monoclinic HfO2 (P21/c), interstitial Mo, net spin 2 μB at charge +2 and 1 μB at charge +1, in a metastable form at charge +1; HISS (remark: the host also self-traps holes; such values missed their lab check); PL FWHM (0 K, hole capture, initial charge +1) 0.51 eV